Simulation summary

Crystal & Space group & System & Theory & Remark & γ_surf [J/m2] \\
\hline
monoclinic NbV2Ga2 (0 0 1) surface & #12 & 14.5 Å film & HSE06 & doubtful: it includes the strain energy of another functional's geometry & 2.68 \\
HfNiAl & P-62m & (10-10) surface, 17.7 Å film & r2SCAN & - & 2.43 \\
GaAl3P2Sb2 & Cm & (010) surface, 6.2 Å film & r2SCAN & - & 0.75 \\
monoclinic V3WCr (1 1 0) surface & #12 & 8.7 Å film & HISS & doubtful: it includes the strain energy of another functional's geometry & 3.26 \\
rhombohedral Au2AgZn4 (0001) surface & #166 & 13.8 Å film & PBEsol & - & 0.95 \\
monoclinic La6PS5 (0 1 0) surface & #12 & 18.6 Å film & N12 & doubtful: it includes the strain energy of another functional's geometry & 0.95 \\
orthorhombic SnSi3C2Ge2 (1 1 0) surface & #42 & 7.4 Å film & PBEsol & - & 1.08 \\
monoclinic FePt3Ga (0 0 1) surface & #15 & 8.7 Å film & HSE06 & doubtful: it includes the strain energy of another functional's geometry & 1.55 \\